Formula  Symmetry  Case  Method  Remark  Result
Mg₃Cu₆AlGa₂  C2/m, no. 12  -  LDA  -  near-Fermi-level density of states (DOS, window half-width ≈ 0.4 eV) 0.246 states/eV per atom; excess enthalpy over a mechanical mixture of P4/mmm MgCu₂Ga and P4/mmm MgCu₂Al 5.090 meV atom⁻¹
CoRh₂Ni  I4̄m2, no. 119  on the lattice of CoRh2Pt  PBEsol  -  near-Fermi-level density of states (DOS, window half-width ≈ 0.2 eV) 1.851 states/eV per atom; mean Fermi speed 2.106 10⁵ m/s; spin polarization P close to the Fermi level -13.41 %; maximum local spin moment 1.884 Bohr magnetons
ScAlN₂  R3̄m, no. 166  -0.8% uniaxial strain along [11-20]  PET-OMAD-S (machine-learned potential)  -  lattice thermal conductivity at room temperature, averaged over x, y and z 24.86 W/(m·K); lattice thermal conductivity perpendicular to the c axis at room temperature 25.39 W/(m·K); κL along the c axis at room temperature 23.80 W/(m·K); mean κ_lat of the monoisotopic crystal at room temperature 24.86 W/(m·K)
GaSc₂Al₃N₆  P3m1, no. 156  -  PBEsol  -  atomic volume 9 Å³ per atom
Pb₃SnSe₃Te  R3m, no. 160  -3% biaxial strain in the (0001) plane, other dimensions held  HSE06  -  calculated smallest direct gap 0.370 eV
W₂IrPt  Pmm2, no. 25  -  PBEsol  -  atomic volume 15 Å³ per atom
Ba₂Zn₂SiGe  P6̄m2, no. 187  -  r2SCAN  without LO-TO splitting  highest Γ-point phonon frequency 249 cm-1
Na₂LiBi  P6₃/mmc, no. 194  -  PET-MAD-S 1.6+D3(BJ) (machine-learned potential)  -  minimum optical phonon frequency ω_min at the Γ point (imaginary modes negative) 42.41 cm-1
Si7Sn  I-42m  -  PBEsol  -  minimum optical phonon frequency ω_min at the Γ point (imaginary modes negative) 101.6 cm-1; lattice thermal conductivity at room temperature, averaged over x, y and z 33.75 W/(m·K); lattice thermal conductivity perpendicular to the c axis at room temperature 35.52 W/(m·K); κL along the c axis at room temperature 30.20 W/(m·K); mean κ_lat of the monoisotopic crystal at room temperature 36.23 W/(m·K)
Hf₂S₂SeTe  P3m1, no. 156  -  rVV10  without LO-TO splitting  highest Γ-point phonon frequency 295 cm-1
In₂Ga₄AsP₃Sb₂  C2, no. 5  -  PET-OMat-S+D3(BJ) (machine-learned potential)  -  minimum optical phonon frequency ω_min at the Γ point (imaginary modes negative) 39.97 cm-1
MgAl2Se4  I-42m  +3% biaxial strain in the (001) plane, other dimensions held  GW (G0W0 from r²SCAN)  -  calculated bandgap energy 3.5 eV